Computed values

compound, symmetry, system, functional, remark, result
3C-SiC (F-43m) with Sn on 1.56% of the C sites (7.6×10²⁰ cm⁻³), -, "periodic array of neutral dopants, at the undoped r2SCAN lattice, no spin-orbit coupling", TASK on r2SCAN geometries, not checked against measurements, computed mean energy of the second-lowest impurity band in the gap (above the valence band edge) 1.07 eV; computed bottom of the second-lowest impurity band in the gap (above the valence band edge) 0.90 eV; computed top of the second-lowest impurity band in the gap (above the valence band edge) 1.25 eV; filling of the second-lowest impurity band in the gap 100 %; share on Sn of the second-lowest impurity band in the gap 32 %; share on Sn's neighbors of the second-lowest impurity band in the gap 19 %
first-formed intermediate en route to Si-N bond rupture when NH₃ attacks SiF₃-NHSiH₃ (a cluster representing silicon nitride) in water, -, "3 further explicit waters, etchant at 1 mol/L, associative path; at this point: adduct", B3LYP-D4/C-PCM, -, r(Si–N_leaving) 1.740 angstrom; d(Si–O) of the new bond 1.682 angstrom; new bond–leaving group bond angle 124 degrees
InAs, F-43m, "Si on As's site at the coherent twin boundary on (111), a rotation twin, charge -1", PBEsol on r2SCAN geometries, not checked against measurements, "dopant segregation energy at the site closest to the fault plane, taken from the side of the polar fault with the lower dopant energy, negative values meaning segregation is favored 0.023 eV; dopant segregation energy at the most favorable site near the fault, taken from the side of the polar fault with the lower dopant energy, negative values meaning segregation is favored 0.006 eV"
3L WS₂ (AbA/BcB/AbA), -, "notation starts at the bottom, capitals mark anions, subject to a perpendicular field D/ε0, positive when directed upward, structure kept fixed", r2SCAN+rVV10, not checked against measurements, out-of-plane electronic polarizability per unit area divided by ε_0 (slope of potential step vs. field) 15.30 angstrom
reaction Ru(C6H6)(chd)* → Ru(C6H6)* + chd* on Ru(0001) precovered with 7.5 H per nm², -, "1.59 nm² cell, chd: 1,3-cyclohexadiene", RPBE//rev-vdW-DF2, "only an estimate, as no saddle converged", transition-state energy referenced to the vapour-phase reactant 3.81 eV
bare Mo(110), -, "O atom (bonded to H and S) of intact adsorbed MeSO3H, coverage 0.89 per nm²", r2SCAN on r2SCAN+rVV10 geometries, "at best metastable, as a reacted form is lower", "ground-state q_Bader(O) -1.32 e; Bader atomic charge q(O) in the core-hole final state, hole charge counted -0.85 e; Bader electron gain ΔN of the adsorbate in response to core ionization (overestimates the transferred charge) 0.75"
bond cleavage in Mo(NH₃)F₅* yielding Mo(NH₃)F₄* and F* on the Mo/N-terminated (001) facet of β-phase Mo₂N, -, -, harmonic transition-state theory on r2SCAN+rVV10//rev-vdW-DF2, the same calculation in rev-vdW-DF2 missed its lab check on barriers; may include the slab's own magnetism, "200 °C forward rate constant, log10(k/s⁻¹) 13.0; 300 °C forward rate constant, log10(k/s⁻¹) 13.1; 400 °C forward rate constant, log10(k/s⁻¹) 13.1; lg(k_rev/s⁻¹) at 300 °C, site-normalised, unit coverages -7.3"
MgO, Fm-3m, "vacancy of Mg next to interstitial H, charge -1, atom: O with 5 Mg at 1.99 to 2.05 Å, 2.2 Å from the defect", r2SCAN, -, O Bader charge q (ground state) -1.64 e; defect-induced change in the Bader charge on oxygen 0.03 e
NiCl₂···N₂H₄ precursor complex on the gas-phase protolysis pathway to Ni(NH₂NH)Cl + HCl, -, S = 1, ωB97M-V//ωB97X-D3(BJ), not checked against measurements, relative enthalpy ΔH at 298 K (isolated reactants taken as zero) -132.1 kJ/mol
low-density non-crystalline InGaZnO₄ (mass density 5.53 g/cm³), -, "O atom (bonded to 3 Ga; 2.78 Å from the defect) at an O vacancy (charge 0; the missing O was bonded to 1 Ga and 3 Zn; nearest metals Zn at 1.7 Å, Ga at 1.8 Å, Zn at 2.2 Å, Zn at 3.3 Å and Zn at 3.5 Å)", r2SCAN, such values missed their lab check; a learned potential made the glass, ¹⁷O QCC (C_Q) 4.65 MHz; η (EFG) 0.78
amorphous In-Ga-Zn-O (In:Ga:Zn = 5:1:6), -, "O atom (bonded to 1 In, 1 Ga and 2 Zn; 2.85 Å from the defect) at interstitial H (charge -1; as H on metal; nearest metals Zn at 1.7 Å, Zn at 1.8 Å, Zn at 2.7 Å, Zn at 3.1 Å and Zn at 3.2 Å)", LAK on r2SCAN geometries, such values missed their lab check; a learned potential made the glass; usually not the lowest form at this charge, ¹⁷O QCC (C_Q) 3.14 MHz
AlBr3 adsorbed on Al-terminated Al3Ti(110), -, -, rev-vdW-DF2, -, "adsorption zero-point energy difference, adsorbed minus free state 0 eV; net adsorbate charge (Bader partitioning of the electron density) -1.20 e; ΔΦ_ads at an area of 1.4 nm² per adsorbate 0.55 eV; harmonic ν_max of the adsorbate 346 cm⁻¹"
clean GaAs(001) with the β2(2×4) reconstruction, -, "reaction Zn(CH3)2(g) → ZnCH3* + CH3* (dissociative adsorption) at the two atoms of one dimer (bare As and bare As), dimer in the top layer, surface cell of 2.55 nm²", transition-state theory on rev-vdW-DF2//r2SCAN+rVV10, r2SCAN+rVV10 missed its lab check on barriers; a lower path may exist, "log10 r (r in s⁻¹ per free site), from the gas phase at 1 Torr and 400 °C -6.9; log10 r (r in s⁻¹ per free site), from the gas phase at 1 Torr and 550 °C -5.2; log10 r (r in s⁻¹ per free site), from the gas phase at 1 Torr and 700 °C -4.0; lg(k/s⁻¹), adsorbed state → TS, at 400 °C 1.2; lg(k/s⁻¹), adsorbed state → TS, at 550 °C 3.2; lg(k/s⁻¹), adsorbed state → TS, at 700 °C 4.6"
vitreous Si₄O₅N₂, -, "one Xe atom, transition-state structure in a ring of 8 Si, 3 N and 5 O atoms at the bottleneck of a single cell, with a closest contact of 2.68 Å (Xe–O), centered 1.74 Å from the nearest atom in the unperturbed amorphous network", r2SCAN+rVV10, a learned potential made the glass, Bader charge on Xe 0.06 e; largest single-atom displacement of the glass network 1.18 angstrom; strain energy of the glass network 1.60 eV
"unsaturated Si bond on an Si atom bonded to one Ge, one O and one Si near the interface of HfO₂/SiO₂ on Si₀.₅Ge₀.₅(001) with the in-plane lattice constant of Si", -, "0.4 Å into the Si0.5Ge0.5 from interface 4, the lower (001) face of Si0.5Ge0.5 against SiO2, total charge +1, reaction: Si-H + H on an anion → bare Si + H2", r2SCAN, one path at one site in one model; the same calculation in HSE06 missed its lab check, "energy of the transition state measured from the separated neutral dangling bond, H₂ gas molecule and hole at the top of the Si₀.₅Ge₀.₅ valence band 0.91 eV; energy of the final state with respect to the bare neutral dangling bond, a free H₂ molecule and a hole at the Si₀.₅Ge₀.₅ valence band maximum 0.19 eV"
the second transition state in the aqueous cleavage of the Ge-Si bond of Ge(GeH3)2(OH)-SiH3 (a cluster model of SiGe) by F⁻, -, "3 further explicit waters, etchant at 1 mol/L, direct path with no adduct; at this point: H transfer", ωB97M-V/SMD//B3LYP-D4, -, intrinsic atomic orbital (IAO) charge on the Ge center 0.95 e; charge of the departing Si atom in the intrinsic atomic orbital basis -0.02 e
vacuum-separated ZrO₂ (1̄11) slab containing 5 cation layers and constructed from the monoclinic structure (space group P21/c), -, "under -3% biaxial strain, clean surfaces", r2SCAN+rVV10, this method missed its lab check, "relative change in interlayer spacing from the bulk value for cation layers 1 and 2 (layer 1 at the surface, mean of the two faces) 0.2 %; relative change in interlayer spacing from the bulk value for cation layers 2 and 3 (layer 1 at the surface, mean of the two faces) 0.1 %"
gaseous PCl, -, name: phosphorus monochloride, ωB97M-V without VV10//ωB97X-D3(BJ), -, net dipole moment 0.52 D
clean (001) surface of monoclinic WO₃, -, "ordered monolayer of the amine C8H19N (R-NH2 → RNH2*, R = octyl)", BEEF-vdW on rev-vdW-DF2 geometries, "not checked against measurements; a small difference, which magnifies errors", grafting energy per additional molecule between grafting densities of 1.84 and 3.69 nm⁻² (negative = favourable) -1.5 eV
vitreous Al₂O₃, -, "reaction Al-O + CH3OH → Al-OCH3 + H-O of one molecule with one Al-O bond, one typical site with d(Al–O) = 1.91 Å, CN(attacked Al) = 5 O, CN(leaving O) = 4 Al, ∠Al–O–Al = 91°, 92° and 156° to this bond", PBE0-D3(BJ) on r2SCAN+rVV10 geometries, the same calculation in r2SCAN+rVV10 missed its lab check on reaction energies; a learned potential made the glass; other bonds change too; the search is unsure in glasses with a metal; the attacked bond doesn't fully break; includes a lasting rearrangement of the glass, "energy change on reaction, starting from the free gas and the gas-free glass (negative when favoured) 3.25 eV"
Ru on Ta's site in amorphous Ta39Al14N47, -, mean over sites, r2SCAN, not checked against measurements; a learned potential made the glass, "formation energy of the substitutional atom, bulk Ru and Ta references 1.87 eV"
Si(111) with one F bonded to every outermost Si atom, -, "etch step (*Si)3Si• + C2F6(g) → (*Si)3SiF + CF3(CF2)(g) (the dangling bond taking F from C2F6), periodic surface cell, 1.15 nm² in area", RPBE//r2SCAN+rVV10, r2SCAN+rVV10 missed its lab check on barriers; semilocal DFT tends to lower or remove radicals' barriers, "E(TS) − E(adsorbed state) 0.81 eV; relative energy of the transition state, with the separated reactants as zero 0.99 eV; backward barrier from the adsorbed product state 1.23 eV; highest overall barrier between any state and a later state, with the desorption step counted 0.99 eV"
an isolated pair of neutral Fe and Sn atoms, -, "lowest electronic state found, relative to the separate atoms", scalar-relativistic r2SCAN, not checked against measurements, interatomic potential at 1.3 Å 41.87 eV; interatomic potential at 1.4 Å 26.65 eV; interatomic potential at 1.5 Å 16.66 eV; interatomic potential at 1.6 Å 10.24 eV; interatomic potential at 1.8 Å 2.902 eV; interatomic potential at 2 Å -0.454 eV
cubic Cu, "Fm3̄m, #225", "freestanding 2.28 nm (110) film, [001] transport, 18 ML slab, 300 K", PBEsol on rescaled r2SCAN geometries, not checked against measurements, ballistic Landauer conductance per width 28.6 G₀/nm; ballistic conductance normalised to cross-sectional area 0.978 ×10¹⁵ S/m²; ratio of ballistic conductance per cross-sectional area to that of the bulk 0.875; conductivity relative to bulk at the same constant relaxation time 0.797
a-GaZnO (Ga:Zn = 2:1), -, "O atom (bonded to 1 Ga and 2 Zn at 1.81 to 2.06 Å), sample 2, generated by quenching, no defect introduced", LAK on r2SCAN geometries, such values missed their lab check; a learned potential made the glass, ¹⁷O QCC (C_Q) 4.75 MHz
interstitial oxygen in amorphous indium gallium zinc oxide (In:Ga:Zn = 3:1:1), -, "at a site where it rests at charge 0 as a peroxide ion, with O bonded to In at 2.16 Å, In at 2.26 Å, In at 2.42 Å, and O bonded to In at 2.23 Å, In at 2.30 Å, In at 2.35 Å", r2SCAN, "a learned potential made the glass; not checked against measurements, and a related check on crystals missed; the RPA puts such levels lower in energy; one site in one model", (0/2-) level's depth below the conduction band minimum 0.26 eV
Si–H bond cleavage by H2O in the Si(GeH₃)₃–H cluster model of SiGe in aqueous solution, -, "associative pathway in pure water, 3 extra explicit H2O", ωB97M-V/SMD//B3LYP-D4, this method missed its lab check, "relative electronic energy of the pre-reactive complex (separated reactants set to zero) -24.9 kJ/mol; TS1 electronic energy relative to infinitely separated reactants (Si-O bond forming, 2 H transfers) 74.8 kJ/mol; electronic energy of the intermediate (IM, adduct) relative to the separated-reactant asymptote 73.6 kJ/mol; electronic energy of the second transition state relative to the separated reactants (Si-H breaks and 2 H transfers) 106.2 kJ/mol; E_elec(PC) rel. to isolated reactants -46.7 kJ/mol"
gaseous MoMeCl, -, name: chloro(methyl)molybdenum, binary-encounter-Bethe (BEB) theory on Hartree-Fock orbitals with an ωB97M-V threshold, not checked against measurements; Hartree-Fock's electronic state may differ from DFT's, total electron-impact ionization cross section at 10 eV 0.213 Å²; total electron-impact ionization cross section at 12 eV 0.742 Å²; total electron-impact ionization cross section at 15 eV 2.34 Å²; total electron-impact ionization cross section at 20 eV 5.21 Å²; total electron-impact ionization cross section at 30 eV 8.68 Å²; total electron-impact ionization cross section at 50 eV 11.2 Å²
the aqueous reaction HF + Ge(OH)3(SGeH3) → GeF(OH)3 + SH(GeH3), -, "undissociated molecules at 1 mol/L in pure water, no explicit solvent", PBE0-D3(BJ)/SMD//B3LYP-D4, checked against only a few measurements; the continuum hydrates HF too weakly, ΔrG(25 °C) -11.8 kJ/mol
elementary step Al(N(CH₃)₂)(Cp)* → Al(Cp)* + N(CH₃)₂* on the Al/Ir termination of IrAl(110), -, -, harmonic transition-state theory on optB88-vdW//rev-vdW-DF2, "the same calculation in rev-vdW-DF2 missed its lab check on barriers; the barrier may be far too high, as the path may not begin at the reactant's lowest pose", "200 °C forward rate constant, log10(k/s⁻¹) 3.3; 300 °C forward rate constant, log10(k/s⁻¹) 5.1; 400 °C forward rate constant, log10(k/s⁻¹) 6.4; lg(k_rev/s⁻¹) at 300 °C, site-normalised, unit coverages 7.2"
a-InZnO (In:Zn = 2:1), -, "In atom (bonded to 5 O; 2.66 Å from the defect) at an O vacancy holding two H (charge 0; as two H on metals; the missing O was bonded to 4 In; nearest metals In at 2.1 Å, In at 2.2 Å, In at 2.7 Å, In at 3.0 Å and In at 3.5 Å)", LAK on r2SCAN geometries, "such values missed their lab check, which had only other elements; a learned potential made the glass; the structure isn't a minimum in HSE06", ¹¹⁵In quadrupolar coupling constant C_Q 244 MHz
"Hf₀.₅Zr₀.₅O₂ + 6.25 at.% Ca + 6.25 at.% W (cation basis), orthorhombic Pbca, antipolar", -, "stress-free, Hf₁₄Zr₁₄Ca₂W₂O₆₄ SQS supercell, one configuration", r2SCAN, not checked against measurements, E − E_Pca2_1 -10.9 meV per formula unit